DFT results

α-cristobalite SiO2(101) with 4.9 single silanols per nm², reaction O-Ru(C5H5)* + O3 → O-Ru(C5H5O3)* (oxidant's insertion; following O-H* + RuCp2 → O-Ru(C5H5)* + CpH; the grafted Ru is bonded to one O and one OH of the surface), 1.63 nm² cell
functional: transition-state theory on HSE06-D3(BJ)//r2SCAN+rVV10
remark: not checked against measurements; a barrierless path may exist; a spin crossing wasn't calculated; its electronic state is in doubt; one determinant describes ozone poorly
log10 of the rate of crossing the barrier in s⁻¹ (from the gas at 1 Torr, per free site, 200 °C): 1.7
log10 of the rate of crossing the barrier in s⁻¹ (from the gas at 1 Torr, per free site, 300 °C): 1.7
log10 of the rate of crossing the barrier in s⁻¹ (from the gas at 1 Torr, per free site, 400 °C): 1.8